First-principles data

Task: estimate the r2SCAN+rVV10 result for Bi₂PdHo₅ [Pnma].
Answer: heat of formation -0.83 eV atom⁻¹

Task: estimate the r²SCAN result for HfSc₂P₃ [C2/m].
Answer: heat of formation -1.63 eV atom⁻¹

Q: What does r²SCAN give for Fe₂Mg₂Sc₅ [Cmce]?
A: The heat of formation is 0.03 eV atom⁻¹.

Task: estimate the r²SCAN result for IrURbO₆ [Imma].
Answer: heat of formation -2.13 eV atom⁻¹